Computed values

According to rev-vdW-DF2, Si2H6* → SiH3SiH2* + H* on Si-terminated NbSi2(10-12) with 13.7 Si/nm² preadsorbed (slab area 1.53 × 10⁻¹⁴ cm² per cell) (remark: this method missed its lab check on clean surfaces' barriers; the layer has a lower arrangement that the search missed) has an activation barrier from the adsorbed reactant of 0.60 eV, a reverse activation barrier from the separately adsorbed products of 1.51 eV and an energy of the transition state relative to the gas-phase reactant of 0.16 eV. According to r²SCAN, an O atom (bonded to 2 Ga and 1 Zn; 3.53 Å from the defect) at an O vacancy (charge +2; the missing O was bonded to 3 Ga; nearest metals Ga at 1.8 Å, Ga at 1.9 Å, Ga at 2.6 Å, Ga at 3.2 Å and Ga at 3.3 Å) in non-crystalline Ga-Zn oxide of metal composition Ga:Zn = 5:1 (remark: not checked against measurements; a learned potential made the glass; includes a lasting rearrangement of the glass; without the cell's charged background, about 0.2 eV higher per unit of positive charge; with the core hole its sign may differ) has an initial-state O 1s binding-energy shift (relative to its element's mean in the defect-free film) of 0.19 eV and an initial-state O 1s binding-energy shift (relative to the same atom without the defect) of -0.11 eV. According to TASK, F interstitial near the amorphous Al2O3/amorphous InGaZn4O7 interface (host a-Al2O3, depth from interface 1: 3.7 Å, bonded neighbors: 1 Al at q = +1, 2 Al at q = -1) (remark: one site in one model; one charge is only metastable; the glass itself may hold the carrier; the same calculation in HSE06 missed its lab check) has a transition level above valence band of amorphous InGaZn4O7 (0/-1) of -0.33 eV. At the rev-vdW-DF2 level, SiH2I2(ads) → SiH2I(ads) + I(ads) on Si-terminated TaSi2(10-12), N(CH3)2-precovered at 3.9 nm⁻² (slab area 1.53 × 10⁻¹⁴ cm² per cell) (remark: this method missed its lab check on clean surfaces' barriers; the layer rearranges into a higher form than its reference, and a lower one may exist; any barrier to entering the layer is left out; only an estimate, as no saddle converged) shows an energy of the transition state relative to the gas-phase reactant of 0.39 eV. According to PBEsol ΔSCF on r2SCAN+rVV10 geometries, a surface O atom (bonded to Si, and to Si of the adsorbate; 0.4 Å below the adsorbate-free surface's top heavy atom) beside the adsorbed product of the step O-SiH2(NEt2)* → O-SiH2(NHEt)* + CH2=CH2 (earlier: SiH2(NEt2)2 binds at O-H and loses NEt2 as HNEt2) on a-SiO2 with OH coverage of 4.1 nm⁻² (adsorbed at an areal density of 0.69/nm²) (remark: its lab check passed, but had no case like this; one small patch, and a learned potential made the glass; the surface is metastable, as it has a lower form; the product may have lower forms) has a core-level O 1s binding energy (from the vacuum level of the adsorbate-free surface, calibrated to one measured line) of 538.11 eV and a core-level O 1s binding-energy shift (relative to the substrate's own line) of -0.05 eV. At the TASK on r2SCAN geometries level, AlSb (F-43m) with 6.25% of the Al atoms replaced by Cd (1.1×10²¹ cm⁻³) (ordered neutral dopants, r2SCAN+rVV10 lattice parameters of the pristine host, spin-orbit coupling neglected) (remark: not checked against measurements) shows a band velocity relative to the undoped band's (corrected for the array's band folding, at the Fermi surface) of 0.98, a spectral weight kept by the unfolded band (at the Fermi surface) of 72 %, a share of the band on Cd (at the Fermi surface) of 5.0 % and a share of the band on the replaced atom before doping (at the Fermi surface) of 0.8 %. According to r2SCAN+rVV10, the reaction Ga-O + H2 → Ga-H + H-O of one molecule with one Ga-O bond in amorphous Ga2O3 (at one 1.78 Å bond picked for a low transition state and for a low product, with the attacked Ga bonded to 4 O, and the leaving O to 2 Ga at an angle of 140° to the bond, in the product) (remark: a learned potential made the glass; other bonds change too; reducing the cations instead may be far more favourable; the attacked bond doesn't fully break) has a Bader charge of the attacked Ga of 1.73 e, a Bader charge of the leaving O of -1.30 e, a Bader charge of the molecule's attacking H of -0.36 e and a Bader charge of the transferred H of 0.63 e. At the HISS level, In_Si near the a-SiO2/a-InGaZnO4 interface (0.2 Å deep in the a-SiO2 layer measured from interface 1, bonded to 4 O) (remark: one site in one model; involves a charge at which the stack's own anions bond to each other; a charge may be bound only by the small cell; the same calculation in HSE06 missed its lab check) shows a transition level above valence band of amorphous InGaZnO4 (+1/0) of 0.54 eV. At the HSE level, chlorine interstitial (Cl_i) in amorphous In-Ga oxide with In:Ga = 1:5 (mean over 3 sites with 1 In + 1 Ga around the defect's anion, Fermi level at the conduction band minimum, against ½Cl2) (remark: a learned potential made the glass; not checked against measurements) shows a formation energy (charge -1) of -0.71 eV. At the harmonic transition-state theory on rev-vdW-DF2 level, the dissociation of adsorbed AlH3(N(CH3)3) into adsorbed AlH3 and adsorbed N(CH3)3 on Rh(111) with 9.9 F nm⁻² preadsorbed (slab area 1.01 × 10⁻¹⁴ cm² per cell) (remark: this method missed its lab check on clean surfaces' barriers; an adsorbed state may be short-lived; it may split as it lands; may be too fast, as any rise to the separated fragments isn't counted) shows a log10 of the forward rate constant in s⁻¹ (200 °C) of -9.3, a log10 of the forward rate constant in s⁻¹ (300 °C) of -5.2 and a log10 of the forward rate constant in s⁻¹ (400 °C) of -2.3. According to HSE, Be substituting for Al neighboring Si substituting for Al in wurtzite AlN (charge +1, spin 1/2, about Cs symmetry, nucleus: Al with 4 N at 1.87 to 1.90 Å, 1.89 Å from the atom with the most spin, mean of 2 alike) (remark: the isotropic part lacks core polarization) has an isotropic ²⁷Al hyperfine coupling a of -27.3 MHz and an axial ²⁷Al hyperfine coupling b (A∥ = a + 2b) of 1.02 MHz. According to r2SCAN ΔSCF on r2SCAN+rVV10 geometries, an O atom (bonded to C, and to Ta of the surface) of intact adsorbed acetic acid on a-Ta2O5 with OH coverage of 4.7 nm⁻² (adsorbed at an areal density of 0.79/nm²) (remark: not checked against measurements; one small patch, and a learned potential made the glass; the surface is metastable, as it has a lower form; at best metastable, as a reacted form is lower) has a core-level O 1s binding-energy shift (relative to O bonded to C in gaseous AcOH) of -0.80 eV, an initial-state part of the O 1s shift (relative to O bonded to C in gaseous AcOH) of 0.92 eV and a final-state (screening) part of the O 1s shift (relative to O bonded to C in gaseous AcOH) of -1.72 eV. At the r2SCAN on r2SCAN+rVV10 geometries level, reacted ZrCp(NMe2)3 (split into C9H17N2Zr (on Si and Ti) and C2H6N (on Ti)) on clean C54-TiSi2(001) (adsorbed at an areal density of 0.64/nm²) (remark: the thin slab distorts; the surface is metastable, as it has a lower form; other products may be lower) shows a work function with the adsorbate of 3.32 eV. According to r²SCAN, N substituting for O neighboring Si substituting for Y in bixbyite Y2O3 (q = 0, 6-fold coordinated Y site, host Y–O bond lengths 2.25–2.33 Å) has a Bader charge of O (mean over 2 atoms 3.6 Å from the defect's centre) of -1.46 e, a Bader charge of Y (one atom 3.7 Å from the defect's centre) of 2.19 e, a Bader charge of O (one atom 3.8 Å from the defect's centre) of -1.47 e, a Bader charge of O (one atom 3.9 Å from the defect's centre) of -1.46 e, a Bader charge of Y (one atom 4.9 Å from the defect's centre) of 2.19 e and a Bader charge of O (one atom 5.0 Å from the defect's centre) of -1.45 e. At the LAK with a full core hole on r2SCAN geometries level, an O atom (neighbours Ga at 1.99 Å (which has 5 O), In at 2.10 Å (5 O), In at 2.16 Å (5 O), In at 2.48 Å (6 O)) in amorphous InGaZnO_x (In/Ga/Zn molar ratio 10/1/1) (defect-free quenched configuration #6, spectral broadening 1 eV, measured ZnO peak used as the energy calibration standard) (remark: not checked against measurements; a learned potential made the glass) shows a peak cross-section of the O K-edge absorption (1st of 2 peaks) of 1.13 Mb and a peak cross-section of the O K-edge absorption (2nd of 2 peaks) of 0.39 Mb. At the rev-vdW-DF2//r2SCAN+rVV10 level, the etch step *PH + HCl(g) → Cl (on 1 In) + *PH-H (HCl splitting its H-Cl bond; once the site has reacted with 1 HCl) on bare (110)-oriented InP substrate (simulation box with 1.47 nm² in-plane area) (remark: not checked against measurements; other bonds change too) shows an energy of the same dissociation (from the separated reactants to its lowest product found, which may be bonded otherwise than in the equation) of -0.71 eV. At the HSE06-D3(BJ)//r2SCAN+rVV10 level, the etch step (*Ge)2(*GeH)Si(OH) + HF(g) → (*Ge)(*GeH)SiF(OH) + *GeH (HF breaking the Si-Ge back bond) on Si0.5Ge0.5(100) with each Si–Ge dimer capped by OH at Si and H at Ge, alternating sides along the row (central Si with r(Si–O) = 1.66 Å and r(Si–Ge) = 2.38, 2.39, 2.46 Å before reaction, scissile bond 2.38 Å, A_cell = 1.22 nm²) (remark: not checked against measurements; one random arrangement of the alloy) shows an adsorption energy before reaction (negative if bound) of -0.64 eV, a reaction energy (from the separated reactants to the product) of -0.52 eV and a reaction energy (from the separated reactants to the product, at the best site found) of -0.68 eV. At the HSE level, an interstitial Fe atom in sapphire (Al2O3) (total spin moment of 3 μB in the +1 charge state and 2 μB in the 0 charge state) shows a transition level above valence band (+1/0) of 6.74 eV and a transition level below conduction band (+1/0) of 1.38 eV. According to HISS, a vacancy on an As site with S incorporated, near the interface of Al2O3 on In0.5Ga0.5As(001) with As termination (1.1 Å into the In0.5Ga0.5As from its upper (001) interface with Al2O3, arsenic-terminated (interface 1)) (remark: one site in one model; one charge is only metastable; includes a wider rearrangement of the stack; its depth differs with its charge; the same calculation in HSE06 missed its lab check) has a transition level above valence band of In0.5Ga0.5As (+1/-1) of 1.28 eV. At the HSE level, a near-interface O interstitial at Al2SiO5 on GaN(0001) (5.4 Å into the GaN from interface 2, the N face, (000-1), of GaN against Al2SiO5, bonded to 4 Ga at charge +2, bonded to 3 Ga at charge -2) (remark: one site in one model; the defect moves or rebonds away from this site) shows a net spin moment (charge state +1) of 1 μB, a length of the O atom's shortest bond, to Ga (charge state +1) of 2.003 Å, an intrinsic atomic orbital (IAO) charge of the O atom (charge state +1) of -0.70 e and a largest Hirshfeld spin of one atom, on N (charge state +1) of 0.53 μB. At the PBE0-D3(BJ) on r2SCAN+rVV10 geometries level, the reaction Ge-Se + NH3 → Ge-NH2 + H-Se of one molecule with one Ge-Se bond in GeSe in the amorphous state (one representative reaction site, 2.4 Å bond, target Ge linked to 2 Se and 2 Ge, leaving-group Se linked to 2 Ge at 96° to that bond) (remark: barely checked against measurements; a learned potential made the glass; other bonds change too; probably about 0.2 eV too low, to judge by coupled cluster on molecules; the highest of 2 saddles; includes the molecule's move from another atom, where it may react more easily; the attacked bond doesn't fully break) shows an activation barrier (from the molecule's lowest state beside the bond) of 2.03 eV. At the r²SCAN level, an O atom (bonded to 4 In; 3.42 Å from the defect) at an O vacancy with one H 3.8 Å away (charge -1; as H on metal; the missing O was bonded to 3 In; the metals nearest to the vacant site are In at 1.8 Å, In at 1.9 Å, In at 2.2 Å, In at 3.5 Å and In at 3.5 Å) in amorphous In2O3 (remark: not checked against measurements; a learned potential made the glass; it may ionize in a larger cell; metals trap two of the electrons, and in HSE06 such forms are almost never as stable as charge +1; without the cell's charged background, about 0.2 eV higher per unit of positive charge; with the core hole its sign may differ) shows an initial-state O 1s binding-energy shift (relative to its element's mean in the defect-free film) of 0.14 eV and an initial-state O 1s binding-energy shift (relative to the same atom without the defect) of -0.13 eV. According to binary-encounter-Bethe (BEB) theory on Hartree-Fock orbitals with an ωB97M-V threshold, gaseous GeF(hmds) (name: (bis(trimethylsilyl)amido)fluorogermanium) (remark: not checked against measurements) has a total electron-impact ionization cross section at 10 eV of 0.121 Å², a total electron-impact ionization cross section at 12 eV of 0.792 Å², a total electron-impact ionization cross section at 15 eV of 2.99 Å², a total electron-impact ionization cross section at 20 eV of 9.51 Å², a total electron-impact ionization cross section at 30 eV of 19.0 Å² and a total electron-impact ionization cross section at 50 eV of 26.9 Å². At the r²SCAN level, the Ti_Co + O_i defect complex in Co (space group Fm-3m) (108-site supercell, pair separation 1.83 Å, 3 common host neighbors, O coordinated by 3 Co) shows a shortest O-Co distance of 1.81 Å. At the r²SCAN level, a free-standing (111) slab, 1.96 nm thick, of ScAl2 (space group Fd-3m) (17 atomic layers, Al termination top and bottom, bulk-truncated d_12(Al–Sc) = 1.64 Å) (remark: not checked against measurements) shows an excess energy over the bulk crystal (0 K, surplus atoms referred to Al metal) of 0.112 eV/atom and an excess energy per nominal surface area (0 K, surplus atoms referred to Al metal) of 0.98 J/m². According to r2SCAN+rVV10, one Ar atom in amorphous As2Se3 (at one cell's lowest site, centred 3.25 Å from the nearest atom of the undisturbed glass, closest contact Ar to Se 3.57 Å, at rest) (remark: a learned potential made the glass) has a harmonic wavenumber of the guest with the glass held still (highest mode) of 100 cm-1, a harmonic wavenumber of the guest with the glass held still (2nd highest mode) of 60 cm-1 and a harmonic wavenumber of the guest with the glass held still (3rd highest mode) of 40 cm-1. According to ωB97M-V/SMD//B3LYP-D4, the aqueous cleavage of the Zn-O bond of Zn(OH)(H2O)2-OZn(OH)(H2O)2 (a cluster model of an oxide of In, Ga, Zn or Sn, such as IGZO or ITO) by acid hydrolysis with H3O⁺ (1 M etchant, +3 explicit H2O, hydrolytic cleavage) (remark: this method missed its lab check; the change with temperature is unreliable; the metal has fewer neighbors than in many solids, so may react far more easily than its film; the metal may hold too few waters; ωB97M-V's barriers on metals are below measured ones; forms with a further bridge, which can be much lower, were left out) has a Gibbs energy barrier at 80 °C (largest rise from the reactants or any minimum reached first) of 35.9 kJ/mol, a log10 of the Eyring rate per bond in s⁻¹ (80 °C, 1 mol/L of etchant) of 7.6, a Gibbs energy barrier at 160 °C (largest rise from the reactants or any minimum reached first) of 36.6 kJ/mol and a log10 of the Eyring rate per bond in s⁻¹ (160 °C, 1 mol/L of etchant) of 8.5. According to LAK ΔSCF on r2SCAN geometries, a Ti atom (bonded to 1 N at 2.01 Å, 1 O at 2.01 Å, 1 C at 2.08 Å and 2 Al at 2.89 to 3.11 Å; bonded to the added N; in the electrode's outer plane) at interstitial N (0.3 Å outside the electrode's outer plane) in a stack of amorphous HfO2 between Ti3AlC(001) electrodes (remark: atoms' shifts narrowly missed their lab check; one small model of the interface; the stack's own moments are left out) has a core-level Ti 2p binding-energy shift (relative to the same atom without the defect) of 0.25 eV. At the RPBE//r2SCAN+rVV10 level, the reaction O-H* + AsCl3 → O-AsCl2* + HCl (first ligand exchange) on hydroxylated monoclinic HfO2(-111), with 2.3 terminal OH and 2.3 bridging OH per nm² (1.31 nm² cell) (remark: not checked against measurements; the reference surface relaxed to a lower form; the surface rearranged as it relaxed) shows a reaction energy (from the separated reactants to the separated products) of 0.07 eV, a reaction energy (from the separated reactants to the separated products, at the best site found) of 0.13 eV, a reaction energy (from the separated reactants to the adsorbed products, before desorption) of 0.06 eV and a desorption energy of the gaseous product of 0.01 eV. At the r²SCAN level, monoclinic (P21/c) ZrO2 with Ba on 3.12% of the cation sites and Nb on 6.25% of the cation sites (stress-free, one quasi-random Zr29Nb2BaO64 cell) (remark: not checked against measurements) shows an energy relative to the polar Pca21 phase of -40.5 meV per formula unit. According to r2SCAN-D4/SMD//B3LYP-D4, NH3-promoted Si–O hydrolysis in water of Si(CH3)(OH)2-OSi(OH)3 (a cluster model of low-k organosilicate glass) (plus 3 explicit H2O, etchant conc. 1 M, proceeding associatively) (remark: this method missed its lab check) has a Gibbs energy of the reactant complex relative to the separated reactants (25 °C) of -7.1 kJ/mol, a Gibbs energy of the first transition state relative to the separated reactants (Si-O forms, 25 °C) of 52.9 kJ/mol, a Gibbs energy of the intermediate relative to the separated reactants (adduct, 25 °C) of 48.8 kJ/mol, a Gibbs energy of the second transition state relative to the separated reactants (Si-O breaks, 25 °C) of 64.4 kJ/mol and a Gibbs energy of the product complex relative to the separated reactants (25 °C) of 9.4 kJ/mol. According to RPBE, F at the Ir(111)/N-terminated wurtzite AlN(000-1) coincidence interface (one impurity atom per 0.77 nm², near-coincidence match of 4:3 surface cells, in-plane rotation 30°, misfit accommodated by straining AlN 1% and 1%) (remark: the same calculation in r2SCAN missed its lab check; an idealized interface, with no sites tried inside the AlN; a lower, rearranged form isn't counted; a lower, rearranged form on a fracture surface isn't counted; the fracture surfaces are metastable) has a Rice-Wang change in the work of separation per solute atom (negative if embrittling) (solute on the Ir fracture surface) of -1.89 eV.